β-Si3N4(0001) with 6.0 NH2 and 6.0 NH per nm², then modified (added HCl: 0.7 per nm²), recoil ejection of Cl from the surface, kick along the outward normal to the Cl atom, which has no covalent bonds to the surface and is outermost, 1.50 nm² cell at 0 K, one trajectory after a recoil of 5.736 eV by r2SCAN molecular dynamics → restoring force on Cl at 10.3 fs 0.71 eV/Å, restoring force on Cl at 19.3 fs 0.92 eV/Å, restoring force on Cl at 28.3 fs 0.90 eV/Å, restoring force on Cl at 38.8 fs 0.76 eV/Å, restoring force on Cl at 49.3 fs 0.60 eV/Å
Cl-terminated Si0.5Ge0.5(100)-(2×1) (one Cl per dimer atom), recoil ejection of Cl from the surface, kick 50° from the outward normal at a random open azimuth to the Cl atom, which has 1 Cl-Ge bond to the surface and is outermost, 1.22 nm² cell at 0 K, one trajectory after a recoil of 5.251 eV by r2SCAN molecular dynamics → restoring force on Cl at 16.89 fs 2.22 eV/Å, restoring force on Cl at 39.75 fs 0.83 eV/Å, restoring force on Cl at 69.73 fs 0.05 eV/Å, restoring force on Cl at 102.16 fs 0.14 eV/Å
initially bare TiN(100), then modified (N replaced by 3 Cl: 2.8 per nm²), recoil ejection of Cl from the surface, individual trajectory of chlorine recoiling perpendicularly outward from the very top of the slab, initial kinetic energy 6.832 eV, 2 Cl–Ti bonds to the surface, 0 K, 0.71 nm² cell by r2SCAN molecular dynamics (remark: the fragment may still share charge with the slab where its flight was stopped) → restoring force on Cl at 8.76 fs 1.31 eV/Å, restoring force on Cl at 18.16 fs 1.61 eV/Å, restoring force on Cl at 26.5 fs 1.67 eV/Å, restoring force on Cl at 37.27 fs 1.63 eV/Å, restoring force on Cl at 48.99 fs 1.55 eV/Å, restoring force on Cl at 61.76 fs 1.27 eV/Å